Computed values

Within r2SCAN+D3(BJ)-ATM, ScCu9Al2 (#12) is found to have a density of electronic states g(E) within roughly 0.4 eV on either side of the Fermi level of 0.447 states/eV per atom.

the (1 0 0) BeCd3S4 surface (#121) (8.4 Å thin film) was studied in HSEsol, where its conduction band minimum below the vacuum level equals 5.15 eV.

the (0 0 1) silver nickelate surface (#15) (5.0 Å thin film) was studied in HSE12 (remark: doubtful: this k-mesh is coarse for a metal), where its ionisation energy equals 6.44 eV.

An ultrathin sheet of V2Sn3S10 (#12) (2-layer slab) was studied in r2SCAN, where its ionisation energy equals 6.51 eV.

Within vdW-DF-C09, a neutral lead antisite on the sulfur site in MgPbSSe (#10) (32-atom simulation cell) is found to have a total magnetic moment per cell of 1.973 Bohr magnetons and a maximum spin magnetic moment on a single atom of 0.697 Bohr magnetons.

Within HSE06, the (1 0 0) NaAcPb2S4 surface (#139) (8.9 Å thin film) is found to have a theoretical Eg (direct) of 1.766 eV.

Within HSE12s, Zr2CoNiSb2 (#43) is found to have a density of electronic states g(E) within roughly 0.4 eV on either side of the Fermi level of 0.343 states/eV per atom.

the (0 1 0) aluminum niobate surface (#18) (7.4 Å thin film) was studied in HSE06, where its ionisation energy equals 7.50 eV.

Within MACE-MPA-0 (machine-learned potential), Br substituting for P in Y6SbP2Se3 (P-1) (1 in 6) is found to have an energy of substitution of 1.32 eV.

the (11-20) Pd8AuSn6 surface (#148) (7.8 Å thin film) was studied in r2SCAN, where its density of electronic states g(E) within roughly 0.2 eV on either side of the Fermi level equals 0.492 states/eV per atom.

A neutral Ag vacancy in Ag3PO4 (R3c) (32-atom cell, from the pure elements) was studied in MACE-MPA-0 (machine-learned potential), where its defect formation energy equals 0.13 eV.

The (11-20) surface of Ga3Al2P3Sb2 (R3m) (4.0 Å film) was studied in r2SCAN, where its mean distance to the closest neighbouring atom equals 2.355 Å, its film thickness measured between the outermost atomic centers equals 3.022 Å and its minimum nearest-neighbour distance equals 2.280 Å.